DFT results

clean Co(0001) surface, Al atom (in C2H6Al; bonded to 2 C, and to 3 Co of the surface) of the adsorbed product of the step AlMe3 → AlMe2* + Me*, coverage 1.19 per nm² by r²SCAN+rVV10 (remark: the product may have lower forms) => shortest Al–C bond length 1.97 Å, largest bonded Al–C distance 1.98 Å, length of the shortest bond from aluminum to surface cobalt 2.54 Å, d_max(Al–Co_surf) 2.69 Å, Δz above the uppermost heavy atom of the adsorbate-free surface 2.2 Å
clean InP(110) surface, Al atom (in C2H6Al; bonded to 2 C, and to 2 P of the surface) of the adsorbed product of the step AlMe3 → AlMe2* + Me*, coverage 0.68 per nm² by r²SCAN+rVV10 (remark: the product may have lower forms) => shortest Al–C bond length 1.95 Å, largest bonded Al–C distance 1.98 Å, length of the shortest bond from aluminum to surface phosphorus 2.48 Å, d_max(Al–P_surf) 2.59 Å, Δz above the uppermost heavy atom of the adsorbate-free surface 1.3 Å